When Pb4HfTi3O16 in P2/c is calculated with HSE06, the calculated minimum direct band gap is 2.33 eV and the calculated band gap including spin-orbit coupling is 2.33 eV.

We ran HSE06 on Cs₂In₆Ge₃Te₁₄ in No. 164 and found that its calculated minimum direct band gap is 1.42 eV.

We ran HSE06 on Ca₂TiO₄ in No. 14 and found that its calculated minimum direct band gap is 6.01 eV.

When GaAlSeS in No. 186 is calculated with HSE06, the calculated minimum direct band gap is 2.95 eV and the calculated band gap including spin-orbit coupling is 2.13 eV.

We ran HSE06 on Sr₄Al₂Ge₂S₃ in No. 164 and found that its calculated minimum direct band gap is 0.62 eV and its calculated band gap including spin-orbit coupling is 0.37 eV.

Experiment gives MgTe (P63mc) a band gap of 3.49 eV (β, wurtzite, direct) and a density of 3.85 g/cm³ (wurtzite). When wurtzite MgTe in P63mc is calculated with HSE06+D3, the calculated minimum direct band gap is 3.57 eV, the calculated band gap including spin-orbit coupling is 3.29 eV, the D_calc is 3.94 g cm⁻³ and the energy relative to the most stable decomposition products is 68 meV atom⁻¹.

We ran HSE06 on CsLaMgTe₃ in No. 63 and found that its calculated minimum direct band gap is 2.69 eV, its D_calc is 4.52 g cm⁻³ and its energy relative to the most stable decomposition products is -6 meV atom⁻¹.

In the lab, Gd2Ge2O7 (phase not stated) shows a density of 6.7 g/cm³. We ran HSE06 on Gd2Ge2O7 in P41212 and found that its calculated minimum direct band gap is 5.69 eV, its calculated band gap including spin-orbit coupling is 5.68 eV, its D_calc is 6.36 g cm⁻³ and its energy relative to the most stable decomposition products is -40 meV atom⁻¹.

We ran HSE06 on Rb₂GdScO₄ in No. 162 and found that its calculated minimum direct band gap is 5.03 eV and its calculated band gap including spin-orbit coupling is 5.00 eV.

When Zn2TeS in I-42d is calculated with r²SCAN, the calculated minimum direct band gap is 2.00 eV.

When RbCuTe in No. 129 is calculated with HSE06, the calculated minimum direct band gap is 1.58 eV and the calculated band gap including spin-orbit coupling is 1.33 eV.

When LiBeSb in No. 186 is calculated with HSE06, the calculated minimum direct band gap is 1.77 eV and the calculated band gap including spin-orbit coupling is 1.13 eV.

When Li₂MgSiTe₄ in No. 7 is calculated with HSE06, the calculated minimum direct band gap is 2.63 eV and the calculated band gap including spin-orbit coupling is 2.25 eV.

When K₂ZnZrSeS₃ in No. 1 is calculated with HSE06, the calculated minimum direct band gap is 3.87 eV and the calculated band gap including spin-orbit coupling is 3.74 eV.

We ran HSE06 on Zn2In3Sn2N7 in P3 and found that its calculated minimum direct band gap is 0.28 eV and its calculated band gap including spin-orbit coupling is 0.28 eV.

We ran HSE06 on DyGaO3 in Pnma (remark: 4f levels left out) and found that its calculated minimum direct band gap is 5.74 eV and its calculated band gap including spin-orbit coupling is 5.72 eV.